DFT results

We ran r²SCAN on Y₃GaC in Pm-3m and found that its formation energy from the elements is -0.6 eV per atom. When AgCuF₈ in C2/m is calculated with PBE, the formation energy from the elements is -0.9 eV per atom. We ran rev-vdW-DF2 on TiTeI in P-3m1 and found that its formation energy from the elements is -0.7 eV per atom. When Y₄CdS₇ in Cm is calculated with r2SCANh, the formation energy from the elements is -2.1 eV per atom. We ran r²SCAN on KAgF3 in Fd-3m and found that its formation energy from the elements is -1.9 eV per atom. We ran r²SCAN on Cu2ZnGa2S5 in C2221 and found that its formation energy from the elements is -0.8 eV per atom. When Ba2MnCl6 in R-3 is calculated with r2SCAN+U, the formation energy from the elements is -2.5 eV per atom. When FeGa3O6 in Cm is calculated with r2SCAN+U, the formation energy from the elements is -2.0 eV per atom. When AgAsS2 in R-3m is calculated with PBE, the formation energy from the elements is 0.0 eV per atom. When Si4H11Cl3 in P1 is calculated with r2SCAN+D4, the formation energy from the elements is -0.2 eV per atom. We ran r2SCAN+rVV10 on LiMnP in P4₂22 and found that its formation energy from the elements is -0.7 eV per atom. We ran PBE on Ba₂IrH₅ in I4mm and found that its formation energy from the elements is -0.6 eV per atom. We ran r2SCAN+rVV10 on aurivilliusite (Hg₂OI) and found that its formation energy from the elements is -0.4 eV per atom. When LiIr₃ in P6₃/mmc is calculated with r²SCAN, the formation energy from the elements is 0.0 eV per atom. We ran r²SCAN on Cu2Al3SbTe4 in I-4m2 and found that its formation energy from the elements is -0.4 eV per atom. We ran HSEsol on AgCuSc₂S₄ in P3m1 and found that its formation energy from the elements is -1.5 eV per atom. When Na4AsI in I41/amd is calculated with r²SCAN, the formation energy from the elements is -0.8 eV per atom. When Nb₂Ni₆B₇ in P-3 is calculated with PBE, the formation energy from the elements is -0.4 eV per atom. We ran r²SCAN on TiMnSi in P-62m and found that its formation energy from the elements is -0.7 eV per atom. When Ti3Pt3Al2 in P63/mcm is calculated with PBE, the formation energy from the elements is -0.9 eV per atom. When orthorhombic CaVO3 in Pnma is calculated with r2SCAN+U+rVV10, the formation energy from the elements is -3.0 eV per atom. When Na₂AgSbS₄ in P-42m is calculated with r²SCAN, the formation energy from the elements is -0.6 eV per atom. We ran r²SCAN on As in Pmmn and found that its formation energy from the elements is 0.0 eV per atom. Experiment gives As (γ yellow) a formation enthalpy of 3.53 kcal/mol (298 K). We ran r²SCAN on Ca3V2O8 in R-3m and found that its formation energy from the elements is -3.1 eV per atom. As measured, Ca3V2O8 (R3c) has a formation enthalpy of -3782.5 kJ/mol (298 K). When Nb₂N in P-3m1 is calculated with r²SCAN, the formation energy from the elements is -0.9 eV per atom. In the lab, Nb2N (phase not stated) shows a formation enthalpy of -59.9 kcal/mol (298 K). We ran r²SCAN on Ag₂MgTiS₄ in C2/m and found that its formation energy from the elements is -1.0 eV per atom. We ran PBE on RbTlTe₂ in I4/mcm and found that its formation energy from the elements is -0.5 eV per atom. When CsBa₂Cr₂F₉ in C2 is calculated with r2SCAN+U, the formation energy from the elements is -3.3 eV per atom. We ran r²SCAN on YIrGe₂ in Immm and found that its formation energy from the elements is -0.9 eV per atom. We ran r²SCAN on NaLuW2O8 in I-4 and found that its formation energy from the elements is -2.7 eV per atom. When LuPaRh₂ in Fm-3m is calculated with r²SCAN, the formation energy from the elements is -0.7 eV per atom. When Ba2IrNbO6 in Fm-3m is calculated with r²SCAN, the formation energy from the elements is -2.6 eV per atom.